DFT results

crystal; symmetry; system; theory; remark; hole mass (harmonic mean over directions) [m_e]
GeSiO₄; P2, no. 3; -1% uniaxial strain along [001]; DFT-r2SCAN; doubtful; 4.513